HSE gives a nearest-neighbor Ba_{Hf}–Nb_{Hf} pair in monoclinic hafnium dioxide (charge -2, spin 1/2, about C1 symmetry, nucleus: O with 1 Hf at 1.99 Å, 1 Nb at 1.99 Å and 1 Ba at 2.55 Å, 1.99 Å from the atom with the most spin) a smallest-magnitude principal value of the ¹⁷O hyperfine tensor of -7.55 MHz, a ¹⁷O A-tensor eigenvalue of intermediate magnitude of 8.27 MHz, a ¹⁷O A-tensor eigenvalue of largest magnitude of 10.5 MHz and a core spin-polarisation contribution to A_iso(¹⁷O) of 2.25 MHz. HSE gives a nearest-neighbor Mg_{Al}–V_{O} pair in theta-aluminium oxide (charge 0, spin 1/2, on the O site with 3 Al at a mean 1.83 Å and the Al site with 6 O at a mean 1.93 Å, about C1 symmetry, nucleus: O with 4 Al at 1.78 to 1.99 Å, 1.78 Å from the atom with the most spin) (remark: this charge is never the stable one) a smallest-magnitude principal value of the ¹⁷O hyperfine tensor of -14.6 MHz, a ¹⁷O A-tensor eigenvalue of intermediate magnitude of -14.7 MHz, a ¹⁷O A-tensor eigenvalue of largest magnitude of -25.0 MHz and a core spin-polarisation contribution to A_iso(¹⁷O) of 2.30 MHz. HSE predicts that Mg on Zr's site next to Nb on Zr's site in monoclinic ZrO2 [P21/c] (charge -2, spin 1/2, about C1 symmetry, nucleus: O with 1 Zr at 1.98 Å, 1 Nb at 1.99 Å and 1 Mg at 2.16 Å, 1.99 Å from the atom with the most spin) has a smallest-magnitude principal value of the ¹⁷O hyperfine tensor of -4.05 MHz, a ¹⁷O A-tensor eigenvalue of intermediate magnitude of 7.34 MHz, a ¹⁷O A-tensor eigenvalue of largest magnitude of 8.83 MHz and a core spin-polarisation contribution to A_iso(¹⁷O) of 1.07 MHz. HSE predicts that a nearest-neighbor S_{O}–Zr_{Si} pair in alpha-quartz silicon dioxide (charge -1, spin 1/2, about C1 symmetry, nucleus: O with 2 Si at 1.60 to 1.63 Å, 3.64 Å from the atom with the most spin) has a smallest-magnitude principal value of the ¹⁷O hyperfine tensor of -27.5 MHz, a ¹⁷O A-tensor eigenvalue of intermediate magnitude of -27.6 MHz, a ¹⁷O A-tensor eigenvalue of largest magnitude of -31.7 MHz and a core spin-polarisation contribution to A_iso(¹⁷O) of 0.39 MHz.